DFT results

According to ωB97X-D3(BJ), the gas-phase abstraction SiH(N(CH3)2)3 + F → SiH(N(CH2)(CH3))(N(CH3)2)2 + HF has a F-H distance (new bond in the second product) of 0.93 Å, a F-H Mayer bond order (new bond in the second product) of 0.97 and a Hirshfeld charge on the F in the second product of -0.22 e.